DFT results

intermetallic TiFe3Co2 (Cmmm), (100) slab, 4.0 Å film; AM05 (remark: doubtful); density of states N(E) averaged over approximately EF ± 0.2 eV 1.018 states/eV per atom; spin polarisation of the electronic states near the Fermi level -46.36 %; largest on-site spin moment 2.555 Bohr magnetons
CaN2 (calcium nitride) (I4/mmm), (100) slab, 8.9 Å film; PBEsol; density of states N(E) averaged over approximately EF ± 0.2 eV 0.552 states/eV per atom
2H-NbS2 (P63/mmc), sheet, 5 layers; PBE+D3(BJ); energy of cleavage 0.55 J/m²
CsNiCl3 (cesium nickel chloride) (P63/mmc), (11-20) slab, 10.6 Å film; PBEsol; average distance from each atom to its closest neighbor 2.557 Å; slab thickness between the outermost nuclei 10.20 Å; smallest interatomic separation 2.311 Å
epsilon-SnAg3, (100) slab, 9.5 Å film; r2SCAN (remark: doubtful: it includes the strain energy of another functional's geometry); specific surface energy 0.63 J/m²
SnGeSeTe (R3m), (11-20) slab, 4.2 Å film; LDA; theoretical lowest direct band-gap energy E_dir 0.933 eV
Pb3S2Se (P-3m1); HSE06; theoretical lowest direct band-gap energy E_dir 0.705 eV
Eu3Zn6As4P2 (C2/m); r2SCAN (remark: doubtful: it includes the strain energy of another functional's geometry); ΔHf -0.84 eV per atom
TaWN2 (tantalum tungsten nitride) (P-6m2), (11-20) slab, 5.8 Å film; PBEsol; E_vac − EF 4.57 eV
Co2NiSi6 (P-3m1), neutral H interstitial, 36-atom cell, from the pure elements; PET-OMat-S (machine-learned potential); formation enthalpy 0.97 eV
MnSeO3 (Pnma), (100) slab, 12.0 Å film; HSE06 (remark: not the ground state); largest on-site spin moment 4.604 Bohr magnetons
Ga2In6P6AsSb (Cm); AM05; ΔHf -0.21 eV per atom
intermetallic TaW (Cmmm), (010) slab, 13.8 Å film; PBE; specific surface energy 2.73 J/m²
AlBAs2 (R3m); PBE; cell volume per atom 18.7 Å³/atom
ZnGeCSe (I212121), Li substituting for Zn, 12.5% Li; PBEsol; total magnetization of the cell 0.926 Bohr magnetons; largest on-site spin moment 0.108 Bohr magnetons
GaIn2As2Sb (P3m1); PBE; a-axis lattice constant 4.382 Å; c 10.79 Å; theoretical density 5.286 g/cc; average distance from each atom to its closest neighbor 2.627 Å; smallest interatomic separation 2.499 Å
A15 CoV3, Ga_Co defect, 25% Ga; PBE; density of states N(E) averaged over approximately EF ± 0.4 eV 1.128 states/eV per atom
ScB12 (scandium boride) (Fm-3m), (001) slab, 11.1 Å film; r2SCAN+rVV10 (remark: doubtful: it includes the strain energy of another functional's geometry); specific surface energy 4.25 J/m²
WTaS2Se2 (P3m1), neutral W_Se defect (next to 3 W), 24-atom cell, from the pure elements; PET-OMAD-S (machine-learned potential) (remark: doubtful: it includes the strain energy of another functional's geometry); formation enthalpy 5.27 eV
intermetallic Au2AgSn (Cmcm), (001) slab, 7.4 Å film; LDA; E_vac − EF 4.95 eV
In6C3TeS2 (Cm); PBE; average distance d_avg from Te to the 4 nearest atoms 2.848 Å; average distance d_avg from S to the 4 nearest atoms 2.689 Å
zinc-blende AlSb, neutral Vac_Sb defect, 32-atom cell, Sb-rich; PBE; formation enthalpy 3.74 eV
GaAlP2 (gallium aluminum phosphide) (Pmc21), (010) slab, 6.7 Å film; PBE; E_vac − E_CBM 3.96 eV
In2GaP3 (indium gallium phosphide) (Imm2); LDA; theoretical width of the largest electronic gap close to EF 0.697 eV; theoretical electronic gap between occupied and empty levels 0.697 eV